DFT results

LAK on r2SCAN geometries gives an O atom (bonded to 2 Ga and 1 Zn at 1.83 to 2.03 Å) in amorphous multicomponent oxide with In, Ga and Zn cations in a mole ratio of 1:4:1 (melt-quench model no. 7, without defects) (remark: such values missed their lab check; a learned potential made the glass) a C_Q(¹⁷O) of 4.65 MHz.